First-principles data

[DFT-r2SCAN] (10-10)-oriented La3CoAl3Sn2 surface (P-62m, No. 189), 19.2 Å film: mean nearest-neighbour (NN) spacing = 2.798 Å, slab thickness between the outermost nuclei = 17.76 Å, shortest interatomic contact = 2.628 Å
[r²SCAN+D3(BJ)] (100)-oriented In2GaAs3 surface (Cmc21, No. 36), 8.2 Å film: CBM depth below vacuum = 3.8 eV